Calculated properties

[DFT (PBE)] HgTe (space group P3221): direction-averaged hole mass m_h (harmonic mean) = 0.674 m_0 [lab value: HgTe (zincblende, F-43m): hole mass 0.4 m_e]
[DFT (PBEsol)] Ta3NbN4 (space group C2), +1.12% shear strain between [010] and [100]: direction-averaged hole mass m_h (harmonic mean) = 0.168 m_0, energy relative to the unstrained structure = 1.020 meV atom⁻¹, stress in shear = 2.737 GPa
[r2SCAN meta-GGA] tetragonal NaBiTi2O6 (space group P4mm), +1.5% biaxial strain in the (001) plane, other dimensions held (remark: doubtful): direction-averaged hole mass m_h (harmonic mean) = 0.562 m_0
[GLLB-SC] 3R-MoSSe (space group R3m): direction-averaged hole mass m_h (harmonic mean) = 0.751 m_0
[DFT (PBE)] monoclinic Tl2BiSbTe4 (space group C2/m) (remark: doubtful: the gap is so narrow that the bands may be inverted): direction-averaged hole mass m_h (harmonic mean) = 0.120 m_0
[revPBE+D3] monoclinic Al4GeO8 (space group C2/m) (remark: doubtful): direction-averaged hole mass m_h (harmonic mean) = 3.944 m_0
[r2SCAN meta-GGA] hexagonal CsMgCl3 (space group P63/mmc), +1% biaxial strain in the (0001) plane, other dimensions held: direction-averaged hole mass m_h (harmonic mean) = 2.455 m_0
[DFT (PBE)] monoclinic SnCSi2O8 (space group C2) (remark: doubtful): direction-averaged hole mass m_h (harmonic mean) = 3.567 m_0
[optB86b-vdW] orthorhombic ordered Ba0.5Sr0.5ZrO3 (space group Amm2): direction-averaged hole mass m_h (harmonic mean) = 1.296 m_0
[r2SCAN meta-GGA] ReO3-type AlF3, -3% biaxial strain in the (001) plane, other dimensions held (remark: doubtful): direction-averaged hole mass m_h (harmonic mean) = 2.422 m_0
[DFT (PBE)] orthorhombic ZrP2S6 (space group Fdd2), +2.4% biaxial strain in the (100) plane, other dimensions held: direction-averaged hole mass m_h (harmonic mean) = 1.519 m_0
[PBE+D3(BJ)] monoclinic ordered W0.25Mo0.75S0.5Se1.5 (space group Cm), -4.5% biaxial strain in the (100) plane: direction-averaged hole mass m_h (harmonic mean) = 0.773 m_0, energy relative to the unstrained structure = 63.27 meV atom⁻¹, half-trace of the in-plane stress tensor (compression negative) = -12.66 GPa
[DFT (PBE)] antifluorite Li2O (remark: doubtful): direction-averaged hole mass m_h (harmonic mean) = 1.370 m_0
[r2SCAN+D3(BJ)] tetragonal ordered Ge2.5Si0.5N4 (space group I-4) (remark: doubtful): direction-averaged hole mass m_h (harmonic mean) = 1.447 m_0
[PW91] ordered MoSe0.5S1.5, sheet, -0.8% uniaxial strain along a shortest lattice vector: direction-averaged hole mass m_h (harmonic mean) = 0.606 m_0
[DFT (PBE)] monoclinic ordered In0.5Ga0.5P0.25Sb0.25As0.5 (space group C2), at 4 GPa (remark: doubtful: the gap is so narrow that the bands may be inverted): direction-averaged hole mass m_h (harmonic mean) = 0.043 m_0
[DFT (PBE)] HfTi3O8 (space group Cmmm), +1.5% biaxial strain in the (010) plane, other dimensions held: direction-averaged hole mass m_h (harmonic mean) = 2.513 m_0, energy relative to the unstrained structure = 9.052 meV atom⁻¹, half-trace of the in-plane stress tensor (compression negative) = 8.340 GPa
[PBE+D3] monoclinic ordered Mg0.5Zn0.5SiN2 (space group P2_1), -0.8% uniaxial strain along [100] (remark: doubtful): direction-averaged hole mass m_h (harmonic mean) = 1.283 m_0
[LAK] ScGaSnO5 (space group P2/m): direction-averaged hole mass m_h (harmonic mean) = 5.438 m_0
[PBE+D3(BJ)] monoclinic CdPTe3 (space group C2/m), +3.6% biaxial strain in the (001) plane, other dimensions held (remark: doubtful): direction-averaged hole mass m_h (harmonic mean) = 0.473 m_0
[DFT-LDA] trigonal Tl4HfSnF12 (space group P-3m1) (remark: doubtful): direction-averaged hole mass m_h (harmonic mean) = 2.002 m_0
[r2SCAN meta-GGA] orthorhombic ZrSi2O6 (space group C222), +3.6% biaxial strain in the (001) plane (remark: doubtful): direction-averaged hole mass m_h (harmonic mean) = 2.370 m_0
[r2SCAN meta-GGA] monoclinic KLaSiS4 (space group P2_1/m), +1.2% biaxial strain in the (001) plane (remark: doubtful): direction-averaged hole mass m_h (harmonic mean) = 0.809 m_0
[DFT (PBEsol)] orthorhombic ordered Hf0.5Zr0.5GeO4 (space group Pmmm), +2% biaxial strain in the (001) plane: direction-averaged hole mass m_h (harmonic mean) = 2.022 m_0
[DFT (PBEsol)] anatase-type SnO2, -1.2% biaxial strain in the (001) plane (remark: doubtful): direction-averaged hole mass m_h (harmonic mean) = 4.720 m_0
[DFT (PBEsol)] NiHfO3 (space group R3c) (remark: doubtful): direction-averaged hole mass m_h (harmonic mean) = 5.666 m_0
[LAK] tetragonal ordered InP0.8As0.2 (space group I-4m2): direction-averaged hole mass m_h (harmonic mean) = 0.193 m_0
[PBE+D2] rock-salt LiCl, +2.4% biaxial strain in the (110) plane (remark: doubtful): direction-averaged hole mass m_h (harmonic mean) = 1.141 m_0
[DFT (PBE)] CsPbI3 (space group P4/mbm), +2% biaxial strain in the (001) plane, other dimensions held: direction-averaged hole mass m_h (harmonic mean) = 0.238 m_0, energy relative to the unstrained structure = 3.620 meV atom⁻¹, half-trace of the in-plane stress tensor (compression negative) = 0.555 GPa
[r2SCAN meta-GGA] monoclinic CSi3O8 (space group C2/m): direction-averaged hole mass m_h (harmonic mean) = 1.579 m_0
[r2SCAN meta-GGA] cubic perovskite CsCdF3 (space group Pm-3m), -1% biaxial strain in the (001) plane (remark: doubtful): direction-averaged hole mass m_h (harmonic mean) = 1.044 m_0
[DFT-LDA] rhombohedral BiInSe2Te (space group R3m) (remark: doubtful: the gap is so narrow that the bands may be inverted): direction-averaged hole mass m_h (harmonic mean) = 0.240 m_0